DFT results

We ran r2SCAN meta-GGA on a defect pair of a vacancy on the beryllium sublattice and a hydrogen interstitial defect in wurtzite BeO in P6_3mc, hexagonal (charge 0, C1 symmetry, atom: the defect's H, with 1 O as neighbours) and found that its H − D isotopic difference in harmonic zero-point vibrational energy (ZPVE) is 89 meV.